First-principles data

CaSb2RuO6 (R3) (-4.5% uniaxial strain along [0001], other dimensions held) was studied in GGA-PBEsol, where its density of states within about 0.2 eV of the Fermi energy equals 0.454 states/eV per atom, its spin polarisation of the electronic states near the Fermi level equals -73.85 %, its maximum local spin moment equals 1.069 μB, its strain energy equals 4.690 meV per atom and its uniaxial stress (+ tensile, − compressive) equals -2.593 GPa.

Within HSE06 hybrid DFT, trigonal K2LiTiCl6 (P-3m1, trigonal) is found to have an atomic volume of 26.1 A^3/atom.

Within r2SCAN meta-GGA, tetragonal MgVRh4Ga2 (P4/mmm, tetragonal) is found to have a net magnetic moment μ of 0.15 μ_B/atom.

Within r2SCAN meta-GGA, TaNi (Pm-3m) (on the lattice of TaCu) is found to have an avg. NN distance rNN of 2.682 Å and an average Ni-site bond length (8 nearest neighbors) of 2.682 Å.

Sr2CuPd3P4 (P-4m2) (-3% biaxial strain in the (001) plane) was studied in PET-OMat-S (machine-learned potential), where its strain energy equals 12.85 meV per atom and its mean in-plane stress σ∥ (positive = tensile) equals -3.864 GPa.

Within GLLB-SC, orthorhombic MgGa2SnN4 (Pmm2, orthorhombic) (-2.4% uniaxial strain along [010]) is found to have a calculated minimum direct band gap of 1.785 eV.

Within PBEsol+U, cubic ErZrCo2 (Fm-3m, cubic) (remark: doubtful: it includes the strain energy of another functional's geometry) is found to have a total-energy difference E − E_P4/mmm of 695.4 meV per atom.

Within r2SCAN+D3(BJ)+SOC, HfAu4 (I4/mmm) is found to have a density of states within about 0.2 eV of the Fermi energy of 0.317 states/eV per atom.

C18H10Cl2 (P-1) was studied in DFT-LDA (remark: doubtful), where its electron effective mass m* equals 5.21 m₀.

Within PET-MAD-S 1.6 (machine-learned potential), monoclinic Mg8Pt4Pd2ZnCu (P2/m, monoclinic) is found to have an atomic volume of 15.6 A^3/atom.

Within GGA-PBEsol, Ba2SnIn (Cm) (-4.5% uniaxial strain along [100]) (remark: doubtful: it relaxed to a cell whose proportions differ from the given one's by over 8%) is found to have an atomic volume of 43.6 A^3/atom.

Within mTASK, triclinic C32H34N2O2S2 (P-1, triclinic) is found to have a calculated band gap of 0.96 eV.

BaCoRh4P2 (Immm) was studied in GGA-PBEsol, where its calculated band gap equals 0.00 eV.

orthorhombic zirconium trisulfide (Cmcm, orthorhombic) (+1.5% uniaxial strain along [001]) was studied in MN12-SX, where its calculated minimum direct band gap equals 2.103 eV. When unstrained ZrS3 (ZrSe3 type, P21/m) is measured, the smallest direct gap is 2.57 eV (single crystal, E perpendicular to b, optical absorption).

rhombohedral TiBi2FeO6 (R-3, rhombohedral) (+3% biaxial strain in the (0001) plane) was studied in PET-OMat-S (machine-learned potential), where its strain energy equals 16.48 meV per atom and its mean in-plane stress σ∥ (positive = tensile) equals 6.453 GPa.

HfVS3Te (P3m1) (+1.5% biaxial strain in the (0001) plane) was studied in GGA-PBEsol, where its net magnetic moment μ equals 0.19 μ_B/atom.